r²SCAN gives monoclinic GdDy3Ni4 (Pm) (remark: 4f moments left out; the magnetic order is undecided) a maximum on-site magnetic moment of 7.11 μ_B, a saturation magnetization of 0.55 T, a Fermi-level spin polarization magnitude of 8 % and a lowest energy among non-FM spin configurations, referenced to FM of 1 meV per magnetic atom.
r²SCAN+rVV10 gives triclinic Hg7Cd8MoSe8S8 (P1) a maximum on-site magnetic moment of 2.00 μ_B, a saturation magnetization of 0.00 T, a Fermi-level spin polarization magnitude of 0.00 % and a lowest energy among non-FM spin configurations, referenced to FM of -19 meV per magnetic atom.
r²SCAN+rVV10 predicts that Hg8Cd3TaTe8S4 (Cm) has a maximum on-site magnetic moment of 0.69 μ_B, a saturation magnetization of 0.00 T, a Fermi-level spin polarization magnitude of 0.00 % and a lowest energy among non-FM spin configurations, referenced to FM of -30 meV per magnetic atom.
r²SCAN+U predicts that monoclinic Li2Mn3Si3O10 (C2/c) has a maximum on-site magnetic moment of 4.25 μ_B, a saturation magnetization of 0.00 T and a lowest energy among non-FM spin configurations, referenced to FM of -16 meV per magnetic atom.
r²SCAN predicts that orthorhombic Mn2Co (Imma) has a maximum on-site magnetic moment of 3.42 μ_B, a saturation magnetization of 1.53 T, a Fermi-level spin polarization magnitude of 32 % and a lowest energy among non-FM spin configurations, referenced to FM of -160 meV per magnetic atom.
r²SCAN+U predicts that tetragonal Mg24HgZn4Ni3O32 (I4/mmm) (remark: the magnetic order is undecided) has a maximum on-site magnetic moment of 1.65 μ_B, a saturation magnetization of 0.04 T and a lowest energy among non-FM spin configurations, referenced to FM of -65 meV per magnetic atom.
r²SCAN predicts that trigonal TiNbC (P3m1) (remark: the magnetic order is undecided) has a maximum on-site magnetic moment of 0.19 μ_B, a saturation magnetization of 0.19 T and a Fermi-level spin polarization magnitude of 43 %.
r²SCAN predicts that triclinic Be8Al8MoSi7N24 (P1) (remark: the magnetic order is undecided) has a maximum on-site magnetic moment of 0.91 μ_B, a saturation magnetization of 0.05 T and a lowest energy among non-FM spin configurations, referenced to FM of 0.0 meV per magnetic atom.